DFT results

Q: What does ensemble Monte Carlo (on r2SCAN's valleys corrected by HSE06) give for hexagonal magnesium nitride (Mg$_{3}$N$_{2}$) in P6$_{3}$/mmc, No. 194 (bands: hse06, direction: fastest, kelvin: 600, field: 100, length: 50)?
A: The maximum drift velocity of electrons at 600 K is 2.30 10⁷ cm/s, the field at which electrons reach 90% of their maximum velocity at 600 K is 190 kV/cm, the field at the electrons' peak velocity at 600 K is 250 kV/cm, the fall of the electrons' velocity between the field of its maximum and twice that field at 600 K is 28 %, the drift velocity of electrons at 100 kV/cm and 600 K is 1.24 10⁷ cm/s and the mean energy of electrons at 100 kV/cm and 600 K is 0.113 eV.